Simulation summary

| Compound | Space group | Functional | Result |
|---|---|---|---|
| BiNbP₂I₂ | P2/m | PBE | electronic DOS in a window of about ±0.2 eV centered on the Fermi energy 0.461 states/eV per atom |
| PtTe | R3̄m | r2SCAN+rVV10 | electronic DOS in a window of about ±0.2 eV centered on the Fermi energy 0.458 states/eV per atom; mean magnitude of the group velocity on the Fermi surface 8.578 10⁵ m/s |